Simulation summary

formula & space group & case & functional & work function Φ [eV] \\
\hline
ThMg & Pm-3m & (210) surface & r²SCAN & 3.4 \\
rhombohedral CdSn2As2(01-15) surface & R-3m & - & r2SCAN+rVV10 & 4.2 \\
monoclinic LaZnGe2(11-2) surface & P21/m & - & r²SCAN & 3.9 \\
hexagonal Pr3Co13B2(11-22) surface & P6/mmm & - & r²SCAN & 3.5 \\
tetragonal Sc4Zn(105) surface & I4/mmm & - & GGA-PBEsol & 3.7 \\
hexagonal TiS(10-12) surface & P63/mmc & - & GGA-PBEsol & 3.6 \\
orthorhombic LiSrIn4(010) surface & Cmcm & - & r²SCAN & 3.4 \\
tetragonal LiTiGa6(001) surface & P4/mmm & - & r²SCAN & 3.1 \\
orthorhombic MgAg3Sn(151) surface & Cmcm & - & r²SCAN & 4.3 \\
ScNiGe & Pnma & (201) surface, no spin & r²SCAN & 3.8 \\
monoclinic LiTi2S4(20-1) surface & C2/m & - & r2SCAN+rVV10 & 5.0 \\
tetragonal LaHf2Ir2(001) surface & I4/mmm & - & r²SCAN & 2.9 \\
hexagonal Ti4SiN3(10-12) surface & P63/mmc & - & r²SCAN & 3.4 \\
rhombohedral Y2N(10-14) surface & R-3m & - & r2SCAN+rVV10 & 2.7 \\
Ge2AsTe4 & C2/m & (51-1) surface & r2SCAN+rVV10 & 4.9 \\
monoclinic ZrTaO4(11-1) surface & P21/c & - & r²SCAN & 3.6 \\
orthorhombic Tc2Co(010) surface & Cmcm & - & r²SCAN & 4.1 \\
hexagonal NiRu3(0001) surface & P63/mmc & spin-restricted & r²SCAN & 5.1 \\
tetragonal Y2NiIn8(112) surface & P4/mmm & spin-restricted & r²SCAN & 4.0 \\
tetragonal Nb4Fe4Si7(100) surface & I4/mmm & - & r²SCAN & 4.9 \\
trigonal ScCu2P2(0001) surface & P-3m1 & - & r²SCAN & 5.2 \\
orthorhombic ZrNb2C2(103) surface & Immm & - & r²SCAN & 3.8 \\
Ta4NiAl & P4/mcc & (211) surface, no spin & r²SCAN & 4.4 \\
hexagonal Ti3GeN2(10-12) surface & P63/mmc & - & r²SCAN & 3.5 \\
orthorhombic PrPd2Sn4(111) surface & Cmcm & - & r2SCAN+rVV10 & 3.6 \\
orthorhombic Pr2Pd3Ge5(101) surface & Ibam & - & r²SCAN & 4.0 \\
monoclinic Sc8CoCu2(010) surface & C2/m & - & r²SCAN & 3.5 \\
Th2Pd & I4/mcm & (112) surface & r²SCAN & 3.2 \\
tetragonal Y5Cu2Bi(001) surface & I4/mcm & - & r²SCAN & 3.7 \\
Y3Cu2Al7 & R-3m & (02-21) surface & r²SCAN & 3.9 \\
orthorhombic Zr3AlN(011) surface & Cmcm & - & r²SCAN & 3.6 \\
A15 Nb3Al(111) surface & - & - & r²SCAN & 3.9 \\